Computed values

Fe$_2$MnI$_8$ (C2/m, monoclinic)
functional: r²SCAN+U+rVV10
electron density of states mass: 3.6 m_e
effective density of conduction states at 300 K: 1.7e+20 per cm³
distance to the next conduction band of its spin: 0.05 eV
hole mass: 5.3 m_e
hole density of states mass: 4.2 m_e
effective density of valence states at 300 K: 2.1e+20 per cm³

CsTa3O6(SeO3)2 (P-3m1)
functional: DFT (r2SCAN)
electron density of states mass: 1.9 m_e
effective density of conduction states at 300 K: 6.8e+19 per cm³
distance to the next conduction band: 0.15 eV
hole mass: 2.9 m_e
hole density of states mass: 3.9 m_e
effective density of valence states at 300 K: 1.9e+20 per cm³

CoFe3Sb2(PO4)6 (R3)
functional: r²SCAN+U
electron density of states mass: 21 m_e
effective density of conduction states at 300 K: 2.5e+21 per cm³
distance to the next conduction band of its spin: 0.00 eV
distance to the conduction bottom of the other spin: 1.19 eV
hole mass: 5.5 m_e
hole density of states mass: 5.6 m_e

PuBr2Cl4 (C2/m)
functional: r²SCAN+rVV10
electron density of states mass: 13 m_e
effective density of conduction states at 300 K: 1.1e+21 per cm³
distance to the next conduction band of its spin: 0.00 eV
distance to the conduction bottom of the other spin: 1.22 eV
hole mass: 2.9 m_e
hole density of states mass: 4.6 m_e